| Formula | Symmetry | System | Functional | Remark | Result |
|---|---|---|---|---|---|
| Nb₄N₃ | I4/mmm | Ge interstitial defect | r2SCAN | not checked against measurements | solution energy of Ge relative to bulk Ge 3.74 eV |
| single silicon vacancy near the boundary between SiO₂ and (001) Si₀.₅Ge₀.₅ epitaxially strained to Si | - | 7.9 angstroms inside the Si₀.₅Ge₀.₅ from interface 1, at a site with 2 Ge and 2 Si bonds | HSE06 | one site in one model; this method missed its lab check | ε_vert(-1→-2) − E_VBM(Si₀.₅Ge₀.₅) 0.78 eV; Franck-Condon relaxation energy in charge state -2 after the vertical transition from -1 0.28 eV; ε_vert(-2→-1) − E_VBM(Si₀.₅Ge₀.₅) 0.26 eV; Franck-Condon relaxation energy in charge state -1 after the vertical transition from -2 0.24 eV; 1D configuration coordinate offset ΔQ, charge states -1/-2 6.0 amu^½ Å |
| hydroxylated monoclinic ZrO2(001), with 7.5 bridging OH per nm² | - | band of the O-H stretch of hydrogen-bonded OH bonded to two Zr (2 modes per cell) at the reacting site before the step O-H* + HfCl4 → O-HfCl3* + HCl, 1.1 nm² cell | PBEsol | such values missed their lab check in r2SCAN+rVV10 | harmonic freq. (intensity-weighted avg.) 3313 1/cm |
| bare W(110) slab | - | F atom (in F4W; bonded to W, and to W of the surface; F-W 1.99 Å, F-surface W 2.12 Å) of the adsorbed product of the step WF5* → WF4* + F* (earlier: WF6 dissociates at its bond to F), 0.88 nm⁻² coverage | r2SCAN ΔSCF on r2SCAN+rVV10 geometries | not checked against measurements; the product may have lower forms | F 1s binding energy shift relative to F bonded to W in gas-phase WF₆ (work function of the adsorbate-free surface added) -3.29 eV; F 1s BE shift, initial-state part (adsorbate-free surface WF added, reference: F bonded to W in gas-phase WF₆) -0.28 eV; F 1s BE shift due to final-state effects, referenced to F bound to W in WF₆ vapor (WF of the adsorbate-free surface added to the BE) -3.01 eV |
| bare anatase TiO2(101) | - | reaction MoO2Cl2 → MoO2Cl* + Cl* (dissociative adsorption), 1.16 nm² cell | HSE06-D3(BJ)//r2SCAN+rVV10 | r2SCAN+rVV10 missed its lab check on barriers; a lower path may exist | surface reaction barrier from the adsorbed reactant, E_act 0.24 eV; overall barrier height, largest energy difference between any state and a later, higher one 0.24 eV |
| a Ga vacancy near the interface of SiO2 on the polar faces of Al0.25Ga0.75N | - | 5.8 Å into the Al0.25Ga0.75N from interface 1, the metal face, (0001), of Al0.25Ga0.75N against SiO2, at a site bonded to 4 N, Fermi level at the VBM of Al0.25Ga0.75N, against α-Ga | HSE06 | one site in one model; the defect moves or rebonds away from this site; a hybrid's energy for a metal is a doubtful reference; not checked against measurements | defect formation energy in charge state +2 6.04 eV |
| zinc-blende GaAs | F-43m | C on As's site next to a vacancy of As, charge -1, spin 1/2, about C1 symmetry, nucleus: Ga with 4 As at 2.45 to 2.48 Å, 4.09 Å from the atom with the most spin | r2SCAN on HSE06 geometries | this charge is never the stable one; the isotropic part lacks core polarization; in a test radical the isotropic part was over 25% off the all-electron value | gallium-69 contact hyperfine constant 164 MHz; b(⁶⁹Ga) (axial hf term, A∥ = a + 2b) 6.26 MHz |
| the reactant complex of the gas-phase protolysis MoCl3F2 + HF → MoCl2F3 + HCl | - | doublet | PW6B95-D3(BJ)//ωB97X-D3(BJ) | not checked against measurements | ΔH(298 K) relative to separated reactants -33.4 kJ/mol |
| adsorbed CH₃I on the Mo–Si-terminated t-MoSi₂(110) surface (t = tetragonal) | - | - | r2SCAN+rVV10//rev-vdW-DF2 | the same calculation in rev-vdW-DF2 missed its lab check | energy of adsorption (negative = exothermic) -1.07 eV; formation energy (gas-phase references: CH₄, HI, H₂) -0.34 eV |
| O vacancy with added Cl near the interface of HfO₂/SiO₂ on Si(001) | - | a-SiO₂, 0.1 Å from interface 1 = upper Si(001) surface in contact with SiO₂ | r2SCAN | one site in one model; one charge is only metastable; the passivant doesn't stay bonded at the defect; its depth differs with its charge; the same calculation in HSE06 missed its lab check | thermodynamic transition level ε(+1/-1) relative to the Si valence band maximum -0.86 eV |
| Ga–N bond breaking in Ga(OH)F(H₂O)-NHGa(OH)₂(H₂O) (GaN model cluster) by H₂O₂(aq) with its O–O bond retained | - | extra explicit waters: 3, etchant: 1 M, path: new group binds to the metal first | r2SCAN-D4/SMD//B3LYP-D4 | this method missed its lab check; the metal has fewer neighbors than in many solids, so may react far more easily than its film; the metal may hold too few waters; ωB97M-V's barriers on metals are below measured ones; forms with a further bridge, which can be much lower, were left out | ΔG‡(25 °C, largest rise from reactants or any earlier minimum) 70.0 kJ/mol; log10 of the Eyring rate constant per bond (s⁻¹) at 25 °C and 1 M etchant 0.5 |
| InF₃ (011̄2) | - | ligand transfer F* + BBr3 → Br* + BFBr2, which hands Br to a top In atom (originally bonded to 6 F), 1.17 nm² slab cell | RPBE//r2SCAN+rVV10 | r2SCAN+rVV10 missed its lab check on barriers; a more strongly bound state lies off this path; includes a rearrangement after desorption; no saddle was found | Ea,overall (largest rise from any state to a later one, incl. desorption) 0.25 eV |